A sheet of HfZrSn2Se8 was studied in DFT (PBEsol) (remark: doubtful: the cell and its end members may not have kept one structure), where its mixing energy relative to isostructural Hf3ZrSe8 and ZrSn3Se8 sheets equals 22.52 meV atom⁻¹.